First-principles data

Si₃Ge₂Sn in P3m1, no. 156 (+1% uniaxial strain along [0001], other dimensions held) was studied in PBE, where its average nearest-neighbor distance ⟨dNN⟩ equals 2.468 Å, its shortest Ge–neighbor distance in the first coordination shell equals 2.426 Å and its maximum first-shell Ge–neighbour separation r_max equals 2.582 Å.